First-principles data

With HSE06 + one-dimensional multiphonon theory, we obtain for a Be atom occupying a Hf lattice site (Be(Hf)) in monoclinic hafnium dioxide (M_tot = 0 μ_B at q = 0, M_tot = 1 μ_B at q = -1, metastable state at q = -1) (remark: it has rearranged away from the named sites; the same atoms are lower as another defect; one charge is never the lowest (negative U); the carrier changes its orbital on the way; one vibration describes it poorly; from an extrapolated curve; such values missed their lab check badly, and real capture can be far faster) an electron capture cross section by direct multiphonon emission at 300 K for the defect in charge state 0 of 3.7e-17 cm², an electron capture cross section by direct multiphonon emission at 150 K for the defect in charge state 0 of 5.1e-17 cm², an electron capture cross section by direct multiphonon emission at 450 K for the defect in charge state 0 of 3.1e-17 cm², a Cn (300 K, direct multiphonon capture, defect charge q = 0 before capture) of 3.4e-10 cm³/s and a thermal activation energy of σn near 300 K, electron capture at q = 0 of -0.01 eV.